DFT results

LaY2Co9 (space group R-3m) | r2SCAN meta-GGA | n(La 5d) per atom summed over filled states: 2.6 | occupied La 5d band center relative to the Fermi level: -2.86 eV | n(La 4f) per atom summed over filled states: 0.2 | occupied La 4f band center relative to the Fermi level: -1.86 eV | n(Y 4d) per atom summed over filled states: 2.3 | occupied Y 4d band center relative to the Fermi level: -2.41 eV
BiC2GeSc4 (space group P-6m2, No. 187) | r2SCAN meta-GGA | electric field gradient Vzz at Ge: -25.2 ×10²¹ V/m² | asymmetry parameter η of the Ge EFG tensor: 0.00 | abs(CQ) for Ge: 119 MHz | maximum germanium nuclear quadrupole resonance (NQR) frequency: 19.9 MHz | electric field gradient Vzz at C: 0.48 ×10²¹ V/m² | asymmetry parameter η of the C EFG tensor: 0.00
CaMn2O4 (space group Fddd, No. 70) | r2SCAN+U shifted to the HSE06 gap | direct-transition absorption onset at α = 1 × 10⁴ cm⁻¹: 3.98 eV | calculated optical absorption onset relative to Eg: 0.40 eV | direct-transition absorption onset at α = 10 × 10⁴ cm⁻¹: 4.83 eV | α_dir(589 nm): 0.00 per μm | ideal solar cell efficiency for a 0.5 μm thick absorber with direct absorption only: 0.1 %
SrMgV(PO4)2 (space group P-1) | r2SCAN+U | net magnetization: 0.0 μ_B/atom
C12H16Cl4N2Pd (space group C2/m, No. 12) | r2SCAN+rVV10 | abs(CQ) for Cl: 35.1 MHz | maximum chlorine nuclear quadrupole resonance (NQR) frequency: 17.6 MHz
CsRb2Br3 (space group Immm) | r2SCAN+rVV10 | mh* (∥ b): 1.8 m_e | m*h,∥c: 4.6 m_e | a-axis hole mass mh,a: 4.8 m_e
LaNiPdAs2 (space group P4/nmm) | r2SCAN meta-GGA | occupied Pd 4d band center relative to the Fermi level: -3.22 eV | n(As 4s) per atom summed over filled states: 1.6 | occupied As 4s band center relative to the Fermi level: -11.58 eV | n(As 4p) per atom summed over filled states: 3.6 | occupied As 4p band center relative to the Fermi level: -3.90 eV
Cr8Mo (space group I4/mmm, No. 139) | r2SCAN meta-GGA | electric field gradient Vzz at Mo: -3.44 ×10²¹ V/m² | asymmetry parameter η of the Mo EFG tensor: 0.00 | abs(CQ) for Mo: 1.83 MHz | maximum molybdenum nuclear quadrupole resonance (NQR) frequency: 0.548 MHz
Ir4PtRh5 (space group P4/mmm, No. 123) | r2SCAN meta-GGA | plasma frequency ωp: 7.85 eV | root mean square (RMS) electron velocity on the Fermi surface: 5.50 ×10⁵ m/s | product of electrical resistivity ρ and carrier mean free path λ: 4.66 ×10⁻¹⁶ Ω m² | minimum plasma energy ħω_p: 6.53 eV | largest intraband plasma frequency: 8.44 eV | ρλ along the most favorable axis: 4.03 ×10⁻¹⁶ Ω m²
Ba2O6PuTa (space group C2/m, No. 12) | r2SCAN meta-GGA | absolute local spin moment on Pu including SOC: 4.14 μB
BaSrNiZn (space group R3m) | r2SCAN+rVV10 | ρ × λ (worst axis): 33.2 ×10⁻¹⁶ Ω m²
Na2P4SnZn3 (space group Cm, No. 8) | r2SCAN meta-GGA | r²SCAN energy gap without spin-orbit interaction: 0.57 eV
AuF6Sn (space group P-1, No. 2) | HSE06 hybrid DFT | calculated direct band gap: 3.17 eV | calculated SOC-corrected band gap: 2.98 eV
MgMnPd2 (space group I4/mmm, No. 139) | r2SCAN meta-GGA | formation energy per atom: -0.6 eV per atom
Mg4NiCu2 (space group R-3m) | r2SCAN meta-GGA | intensity reflection coefficient at 450 nm: 66 % | intensity reflection coefficient at 550 nm: 66 % | intensity reflection coefficient at 633 nm: 67 % | intensity reflection coefficient at 650 nm: 68 %
LiO6V3 (space group P1, No. 1) | r2SCAN+U | largest on-site spin moment (sphere-integrated): 1.44 μB
PaPdS3 (space group P2_1/c, No. 14) | r2SCAN meta-GGA | n(Pd 4d) per atom summed over filled states: 8.9 | centroid of the occupied Pd 4d PDOS (E_VBM = 0): -3.37 eV | n(Pa 6d) per atom summed over filled states: 2.6 | n(Pa 5f) per atom summed over filled states: 1.7 | centroid of the occupied Pa 5f PDOS (E_VBM = 0): -2.04 eV | n(S 3p) per atom summed over filled states: 4.3
Ba2Nd2Co4O11 (space group P2/m) | r2SCAN+U | intensity reflection coefficient at 450 nm: 23 % | intensity reflection coefficient at 550 nm: 23 % | intensity reflection coefficient at 633 nm: 21 % | intensity reflection coefficient at 650 nm: 21 %
K2PaNpO6 (space group Fm-3m) | r2SCAN shifted to the HSE06 gap | n∞: 1.99 | high-frequency relative permittivity: 3.97 | n at 589 nm: 2.05 | Abbe number: 22 | direct-transition absorption onset at α = 1 × 10⁴ cm⁻¹: 3.13 eV | calculated optical absorption onset relative to Eg: 0.34 eV
InO6Sr2V (space group Fm-3m, No. 225) | HSE06 hybrid DFT | calculated direct band gap: 3.18 eV | calculated SOC-corrected band gap: 3.09 eV
Cl6FrK5 (space group C2/m, No. 12) | r2SCAN+rVV10 | density of states effective mass for electrons: 0.43 m_e | effective density of states for electrons at T = 300 K: 7.1e+18 cm⁻³ | gap to the next-higher conduction band: 1.71 eV | hole mass: 8.5 m_e | mh* (DOS): 10 m_e | hole effective density of states (Nv) at 300 K: 7.9e+20 cm⁻³
AgCrS4Zr (space group Imma, No. 74) | r2SCAN meta-GGA | energy above the convex hull: 6 meV atom⁻¹ | E_coh per atom: 4.60 eV per atom | crystal density: 4.38 g/cm3
PaS4Tl3 (space group Cmmm, No. 65) | r2SCAN+rVV10 | formation energy per atom: -1.0 eV per atom
Au6Mg5Sc (space group Immm, No. 71) | r2SCAN meta-GGA | elastic constant C11: 158 GPa | elastic constant C12: 78.3 GPa | elastic constant C13: 45.7 GPa | elastic constant C22: 119 GPa | elastic constant C23: 83.8 GPa | elastic constant C33: 157 GPa
ZrTiSi (space group P4/nmm) | r2SCAN meta-GGA | electric field gradient Vzz at Zr: -4.59 ×10²¹ V/m² | asymmetry parameter η of the Zr EFG tensor: 0.21 | abs(CQ) for Zr: 19.5 MHz | maximum zirconium nuclear quadrupole resonance (NQR) frequency: 5.80 MHz | electric field gradient Vzz at Ti: -1.87 ×10²¹ V/m² | asymmetry parameter η of the Ti EFG tensor: 0.19
La8Rh5Cu (space group I-4) | r2SCAN meta-GGA | N(EF): 0.27 per eV per atom
YCuS2 (space group P21/c) | r2SCAN + spin-orbit coupling | r2SCAN-calculated gap including spin-orbit effects: 1.54 eV
Ta2Cr3Ga (space group R-3m) | r2SCAN meta-GGA | formation energy per atom: -0.1 eV per atom
In6LaSc (space group P4/mmm, No. 123) | r2SCAN meta-GGA | formation energy per atom: -0.5 eV per atom
Ca6Ag2Zn (space group Fmmm) | r2SCAN meta-GGA (remark: metallic, and in good metals electrons carry most of the heat) | ratio of bulk to shear moduli (K/G): 1.88 | longitudinal sound velocity: 3.87 km/s | S-wave velocity VS: 2.16 km/s | vm: 2.40 km/s | Debye characteristic temperature: 228 K | amorphous limit of the lattice thermal conductivity: 0.46 W/m-K
AgCuRh (space group P4/nmm, No. 129) | r2SCAN meta-GGA | Rh 4d partial density of states at the Fermi level per eV per Rh atom: 1.26 | Cu 3d partial density of states at the Fermi level per eV per Cu atom: 0.18 | Ag 4d partial density of states at the Fermi level per eV per Ag atom: 0.035
AuCl2 (space group P-1, No. 2) | r2SCAN+rVV10 | formation energy per atom: -0.4 eV per atom